{"formula": "C2H6AuO2PS2", "sg": "P-1", "xc": "r²SCAN+rVV10", "mean atoms-in-molecules (AIM) basin volume for Au [Å3]": 27.2, "mean atoms-in-molecules (AIM) basin volume for H [Å3]": 6.3, "mean atoms-in-molecules (AIM) basin volume for C [Å3]": 9.2, "mean atoms-in-molecules (AIM) basin volume for P [Å3]": 6.4, "mean atoms-in-molecules (AIM) basin volume for O [Å3]": 14.3, "mean atoms-in-molecules (AIM) basin volume for S [Å3]": 29.1}
{"formula": "Sn2Hf3S8", "sg": "C2/m", "xc": "r²SCAN", "mean atoms-in-molecules (AIM) basin volume for Hf [Å3]": 12.3, "mean atoms-in-molecules (AIM) basin volume for Sn [Å3]": 25.4, "mean atoms-in-molecules (AIM) basin volume for S [Å3]": 29.5}
{"formula": "Cr5C2", "sg": "C2/c", "xc": "r²SCAN", "mean atoms-in-molecules (AIM) basin volume for Cr [Å3]": 9.7, "mean atoms-in-molecules (AIM) basin volume for C [Å3]": 9.6}
{"formula": "AgNb3O8", "sg": "Cm", "xc": "r²SCAN", "mean atoms-in-molecules (AIM) basin volume for Ag [Å3]": 22.8, "mean atoms-in-molecules (AIM) basin volume for Nb [Å3]": 9.7, "mean atoms-in-molecules (AIM) basin volume for O [Å3]": 15.0}